{"formula": "amorphous SiO2 between TiN(001) electrodes with 1.7 more O per nm²", "case": "O atom (bonded to 2 Si at 1.64 to 1.75 Å and 1 Ti at 2.18 Å; 3.3 Å from the defect's centre; 2.1 Å into the amorphous SiO2 from the electrode's outer plane) at F on O's site (2.0 Å into the amorphous SiO2 from the electrode's outer plane) in a stack", "xc": "r²SCAN ΔSCF", "remark": "atoms' shifts narrowly missed their lab check; one small model of the interface; the oxide's binding energies are probably too high", "O 1s BE (vs. E_F, calibrated to one measured line) [eV]": 532.71}
{"formula": "alpha-Al2O3", "sg": "R-3c", "case": "pair made of fluorine at the oxygen position and an oxygen monovacancy (FO–VO), spin state with total moment 1 μB for defect charge 0 and 0 μB for defect charge -1", "xc": "DD-r²SCAN", "remark": "such values missed their lab check", "Franck–Condon energy E_FC in final charge state 0, from the ground-state geometry of initial charge state -1 [eV]": 1.41, "Huang–Rhys factor in charge state 0, starting from the geometry of charge state -1": 21, "effective vibrational energy ħΩ of the charge 0 state along the 0/-1 configuration coordinate [meV]": 58, "Franck–Condon energy E_FC in final charge state -1, from the ground-state geometry of initial charge state 0 [eV]": 1.40, "Huang–Rhys factor in charge state -1, starting from the geometry of charge state 0": 21, "effective vibrational energy ħΩ of the charge -1 state along the 0/-1 configuration coordinate [meV]": 59}
{"formula": "amorphous In2O3", "case": "In atom (bonded to 5 O; to 6 O without the defect; 2.47 Å from the defect) at an O vacancy holding one H (charge +1; as H on metal; the missing O was bonded to 4 In; nearest metals In at 2.3 Å, In at 2.4 Å, In at 2.5 Å, In at 2.6 Å and In at 3.5 Å)", "xc": "r2SCAN meta-GGA", "remark": "such values missed their lab check, which had only other elements; a learned potential made the glass", "indium-115 quadrupolar coupling C_Q [MHz]": 266, "electric field gradient asymmetry parameter": 0.32}
{"formula": "(101) surface of α-cristobalite SiO2 with a single-silanol density of 4.9 nm⁻²", "case": "C atom (in a molecule with no bond to the surface; bonded to 3 H and C; C-C 1.52 Å) of intact adsorbed Zr(NEtMe)4, surface coverage 0.61 nm⁻²", "xc": "r²SCAN+rVV10", "remark": "at best metastable, as a reacted form is lower", "carbon–hydrogen bond length [angstrom]": 1.09, "height z (z = 0 at the top heavy atom of the adsorbate-free surface) [angstrom]": 5.5}
{"formula": "c-BN", "case": "pair made of sulfur at the nitrogen position and a boron monovacancy (SN–VB), spin-1/2 center with charge +1, near-Cs symmetry", "xc": "r²SCAN on HSE06 geometries", "remark": "may be spin-contaminated", "total net spin on boron atoms [electrons]": 0.02, "total net spin on nitrogen atoms [electrons]": 0.93, "total net spin on sulfur atoms [electrons]": 0.05}
{"formula": "TiAl3", "sg": "I4/mmm", "case": "Rh dissolved, element-rich limits at μ_i = μ_i(pure element) or where a vacancy formation energy reaches zero, other compounds neglected", "xc": "PBEsol on r²SCAN geometries", "remark": "the same calculation in r2SCAN missed its lab check; this route is in doubt", "activation energy for Al-vacancy-mediated diffusion at equilibrium under Ti-rich conditions, referenced to the most stable site [eV]": 2.84, "activation energy for Al-vacancy-mediated diffusion at equilibrium under Al-rich conditions, referenced to the most stable site [eV]": 4.87}
{"formula": "chemisorbed H atom on acac-modified Rh(211) (ligand density 2.2 nm⁻²)", "case": "1.78 nm² cell, acac: acetylacetonate", "xc": "optB88-vdW//rev-vdW-DF2", "remark": "the same calculation in rev-vdW-DF2 missed its lab check on clean surfaces", "formation energy w.r.t. H2 gas [eV]": -0.36}
{"formula": "monoclinic HfO2", "sg": "P21/c", "case": "Ta on Hf's site next to Y on Hf's site, charge -1, spin 1/2, about C1 symmetry, nucleus: Ta with 7 O at 2.00 to 2.24 Å, part of the defect and with the most spin", "xc": "HSE06 hybrid DFT", "remark": "transition-metal guests' couplings missed their lab check; much of the isotropic part may be the PAW potential's error; the PAW potential made test molecules' isotropic parts too large; the orbital term is left out, and may be large; the isotropic part lacks core polarization; in a test radical the isotropic part was over 25% off the all-electron value", "isotropic hyperfine interaction parameter for tantalum-181 [MHz]": -462}
{"formula": "MeOH adsorbed on diamond(111), with one H on each top C atom", "case": "molecular adsorption, coverage 1.14 nm⁻²", "xc": "HSE06-D3//r²SCAN+rVV10", "remark": "not checked against measurements", "electronic adsorption energy ΔE_ads, exothermic negative [eV]": -0.18}
{"formula": "zinc-blende GeSi", "sg": "F-43m", "case": "Mg on Si's site, ordered model, neutral, 2 unpaired electrons, 1e20 defects/cm³, 300 K, relaxation-time approximation", "xc": "r²SCAN + T-matrix and Boltzmann transport", "remark": "this method missed its lab check; leaves out scattering by the defect's spin or reorientation; the change in the bonds probably reaches beyond the atoms calculated; rough, as its electronic state depends on the k-points; the real, disordered material conducts heat much less well; sensitive to a small gap between the defect's levels", "phonon frequency at 50% thermal conductivity accumulation [THz]": 1.4, "phonon MFP at 50% thermal conductivity accumulation [nm]": 830}
{"formula": "rutile (TiO2)", "case": "osmium at the titanium position (OsTi), spin state with total moment 1 μB for defect charge -1 and 0 μB for defect charge -2", "xc": "HISS", "remark": "the spin is unsure; a lower electronic state was found; depends on the cell's size; such barriers missed their lab check, and real ones can be far lower", "electron capture barrier E_b (classical, CCD, initial charge state q = -1) [eV]": 0.03, "Marcus-theory energy barrier to electron capture, initial charge -1 [eV]": 0.04}
{"formula": "GaP", "case": "mercury at the gallium position (HgGa), charge 0, spin 1/2, about Cs symmetry, nucleus: P with 4 Ga at 2.36 to 2.37 Å, 3.76 Å from the atom with the most spin, mean of 2 alike", "xc": "r²SCAN on HSE06 geometries", "remark": "probably depends on the cell's size; sensitive to the k-mesh", "atomic spin population (Voronoi partitioning) [electrons]": 0.038}
{"formula": "TiSi", "sg": "Pnma", "case": "Ge dissolved, element-rich limits at μ_i = μ_i(pure element) or where a vacancy formation energy reaches zero, other compounds neglected", "xc": "PBEsol on r²SCAN geometries", "remark": "the same calculation in r2SCAN missed its lab check", "activation energy for Si-vacancy-mediated diffusion at equilibrium under Ti-rich conditions, referenced to the most stable site [eV]": 4.14, "activation energy for Si-vacancy-mediated diffusion at equilibrium under Si-rich conditions, referenced to the most stable site [eV]": 5.85}
{"formula": "one Br atom on free-standing graphene with a 55-77 Stone-Wales defect", "case": "at the penetration transition state", "xc": "r²SCAN+rVV10", "remark": "bonds of the sheet break open", "maximum guest harmonic frequency in the rigid-sheet approximation [cm^-1]": 340, "2nd highest harmonic normal-mode frequency of the guest with all host atoms fixed [cm^-1]": 324}
{"formula": "polar Pca2_1 Hf0.5Zr0.5O2(001) slab between the (111) faces of two palladium electrodes shorted together", "case": "film thickness 8 cation planes, chemically ordered alloy, face-centered cubic palladium strained in-plane to match the film, atomically sharp interfaces, single-domain state, P measured from cubic fluorite", "xc": "PBEsol on r²SCAN+rVV10 geometries", "remark": "not checked against measurements; the electrode is strained by up to 5.4%", "out-of-plane electric field in the film (negative when opposite to the polarization) [MV/cm]": 3.6}
{"formula": "gaseous Mo(CO)4(NMe3)", "case": "name: tetracarbonyl(trimethylamine)molybdenum", "xc": "G0W0@ωB97X-D3(BJ)//ωB97X-D3(BJ)", "remark": "not checked against measurements", "ionisation energy of occupied level 19, counted from the highest, degenerate levels grouped [eV]": 29.9, "ionisation energy of occupied level 20, counted from the highest, degenerate levels grouped [eV]": 33.0, "ionisation energy of occupied level 21, counted from the highest, degenerate levels grouped [eV]": 33.9}
{"formula": "La2O3(0001) (hexagonal, hydroxylated, 10.0 OH/nm²)", "case": "band of the antisymmetric La-O stretch of O bonded to Hf and three La (mixed with the Hf-O stretch of OH bonded to Hf and two La; skeletal bend at La bonded to eight O; one mode per cell) at the reacting site before the step O-HfCl3* + H2O → O-HfCl2(OH)* + HCl (earlier: HfCl4 binds at O-H and loses Cl as HCl), slab model with a cell area of 1.2 nm²", "xc": "DFT (PBEsol)", "remark": "not checked against measurements; one of several forms of this termination", "absolute IR intensity A per cell (E-field perpendicular to the surface) [km/mol]": 0.3}
{"formula": "cadmium-doped wurtzite ZnO (8.33% of cation sites)", "case": "(0001) film, equibiaxial strain 0%, one SQS realization (Zn44Cd4O48), single polarization domain", "xc": "DFT (PBEsol)", "remark": "the same calculation in r2SCAN+rVV10 missed its lab check; the gap is narrow, which makes responses unsure", "d33,f (clamped film, out-of-plane) [pm/V]": 6.27}
{"formula": "NiCp adsorbed on Si-terminated NiSi2(111) precovered with 15.6 Ni per nm²", "case": "periodic surface cell of 1.15 square nanometres", "xc": "optB88-vdW//rev-vdW-DF2", "remark": "the same calculation in rev-vdW-DF2 missed its lab check on clean surfaces; it binds differently on the clean surface", "adsorption energy relative to that on the clean surface (positive = destabilized) [eV]": 0.08}
{"formula": "a-Ga-Zn-O (cation ratio Ga:Zn = 5:1)", "case": "O atom (bonded to 3 Ga; 3.56 Å from the defect) at an O vacancy (charge +2; the missing O was bonded to 3 Ga; nearest metals Ga at 1.8 Å, Ga at 1.9 Å, Ga at 2.6 Å, Ga at 3.2 Å and Ga at 3.3 Å)", "xc": "LAK on r²SCAN geometries", "remark": "such values missed their lab check; a learned potential made the glass; includes a lasting rearrangement of the glass", "¹⁷O quadrupolar coupling constant C_Q [MHz]": 5.45}
{"formula": "β-Si3N4(0001) with surface densities of 6.0 nm⁻² for NH2 and 6.0 nm⁻² for NH", "case": "band of the antisymmetric Si-N stretch of NH bonded to two Si (one mode per cell) at the reacting site after the step N-H* + SiHCl3 → N-SiHCl2* + HCl, slab model with a cell area of 1.5 nm²", "xc": "rev-vdW-DF2", "remark": "not checked against measurements; the product may have lower forms", "absolute IR intensity A per cell (E-field perpendicular to the surface) [km/mol]": 84}
{"formula": "clean Ta(110)", "case": "ordered monolayer of the thiol C6HF5S (R-SH → RS* + ½ H2, R = pentafluorophenyl), coverage 3.26 molecules nm⁻², 2 per surface cell", "xc": "rev-vdW-DF2", "remark": "not checked against measurements; a ring has leant over, and binds through its carbons", "energy of reaction per attached molecule starting from the unfunctionalised substrate and the gas (negative if downhill) [eV]": -3.38, "area-normalised energy of reaction between the uncoated substrate and the vapour (negative when exothermic) [eV/nm²]": -11.0}
{"formula": "the reaction Al(EtCp)Cl2* → Al(EtCp)Cl* + Cl* on Al/Ru-terminated RuAl(110)", "xc": "r²SCAN+rVV10//rev-vdW-DF2", "remark": "this method puts whole depositions too far uphill; an adsorbate's ring lies on the surface, and has nearly left its metal; the slab's lower magnetic state isn't used", "reaction energy for separately adsorbed reactants and products [eV]": 0.22}
{"formula": "pristine In0.5Ga0.5As(110)", "case": "intact adsorbed RuO4, surface coverage 0.69 nm⁻²", "xc": "r²SCAN on r²SCAN+rVV10 geometries", "remark": "the alloy is an ordered stand-in; a bond of the surface opens", "vacuum level with the adsorbate relative to that of the adsorbate-free surface [eV]": 0.03}
{"formula": "an extra Mg atom in amorphous Si4O5N2", "case": "charge +2, mean over cells' lowest sites", "xc": "r2SCAN meta-GGA", "remark": "a learned potential made the glass", "QTAIM charge of Mg [e]": 1.77, "total spin moment of the cell [Bohr magnetons]": 0.0}
{"formula": "the gas-phase insertion W(CH3)6 + SiF2 → W(SiF2CH3)(CH3)5", "xc": "transition-state theory with Eckart tunneling on r²SCAN-D4//ωB97X-D3(BJ) (ωB97X-V for some structures)", "remark": "the same calculation in ωB97M-V missed its lab check on rates; overstated, as the saddle lies below the reactants; may be far slower at low pressure", "base-10 logarithm of the limiting high-pressure rate constant k_∞ in cm³ molecule⁻¹ s⁻¹ at 100 °C": -14.8, "base-10 logarithm of the limiting high-pressure rate constant k_∞ in cm³ molecule⁻¹ s⁻¹ at 200 °C": -14.8, "base-10 logarithm of the limiting high-pressure rate constant k_∞ in cm³ molecule⁻¹ s⁻¹ at 300 °C": -14.8, "base-10 logarithm of the limiting high-pressure rate constant k_∞ in cm³ molecule⁻¹ s⁻¹ at 400 °C": -14.8}
{"formula": "clean Co(0001)", "case": "ordered monolayer of the phosphonic acid C10H6F17O3P (R-PO(OH)2 → RPO3* + H2, R = 1H,1H,2H,2H-perfluorodecyl), coverage 3.81 molecules nm⁻², 2 per surface cell", "xc": "rev-vdW-DF2", "number of gauche dihedrals in the tail chains [per cell]": 0, "average number of molecule–surface bonds [per molecule]": 4.5, "mean molecule–substrate oxygen–cobalt bond distance [angstrom]": 2.07}
{"formula": "Si", "case": "pair made of a substitutional tellurium impurity and a substitutional zinc impurity (TeSi–ZnSi), charge +1, spin 1/2, about Cs symmetry, nucleus: Si with 3 Si at 2.32 to 2.36 Å and 1 Zn at 2.39 Å, with the most spin, mean of 2 alike", "xc": "r²SCAN on HSE06 geometries", "remark": "probably depends on the cell's size; the isotropic part lacks core polarization", "²⁹Si Fermi contact term [MHz]": -38.5, "silicon-29 dipolar hyperfine coupling constant (A∥ − A_iso)/2 [MHz]": -15.3}
{"formula": "supported Zn_2 cluster on bare InP(110)", "case": "putative global minimum, unreacted with the surface", "xc": "DFT (PBEsol)", "remark": "the same calculation in r2SCAN+rVV10 missed its lab check; the intact adatom is only metastable", "cluster binding energy per atom vs. separated adatoms on the surface (positive = bound) [eV]": -0.04, "detachment energy of one atom to an isolated adatom [eV]": -0.09}
{"formula": "a-In-Zn-O (cation ratio In:Zn = 5:1)", "case": "O atom (bonded to 3 In and 1 Zn; 3.42 Å from the defect) at interstitial H (charge +1; as a hydroxyl; nearest metals Zn at 2.4 Å, In at 2.6 Å, In at 2.7 Å, In at 2.8 Å and Zn at 2.8 Å)", "xc": "HSE06 on r²SCAN geometries", "remark": "such values missed their lab check; a learned potential made the glass", "¹⁷O quadrupolar coupling constant C_Q [MHz]": -0.84}
{"formula": "an adatom of Au on free-standing monolayer WS2 (2H) under 2% biaxial tension", "xc": "rev-vdW-DF2", "remark": "such values missed their lab check", "charge-state transition level (0/+) referenced to the VBM [eV]": 0.16, "charge-state transition level (0/+) under the CBM [eV]": 1.29, "CTL (+1/0) w.r.t. vacuum [eV]": -5.70, "charge-state transition level (-/0) referenced to the VBM [eV]": 1.53, "charge-state transition level (-/0) under the CBM [eV]": -0.08, "CTL (0/-1) w.r.t. vacuum [eV]": -4.33}
{"formula": "gaseous PO(OH)2", "case": "name: dihydroxooxophosphorus", "xc": "binary-encounter-Bethe (BEB) theory on G0W0 levels//ωB97X-D3(BJ)", "remark": "not checked against measurements", "total electron impact ionisation cross-section at 70 eV [Å²]": 8.06, "total electron impact ionisation cross-section at 100 eV [Å²]": 8.21, "total electron impact ionisation cross-section at 200 eV [Å²]": 6.97, "total electron impact ionisation cross-section at 500 eV [Å²]": 4.32, "total electron impact ionisation cross-section at 1000 eV [Å²]": 2.67}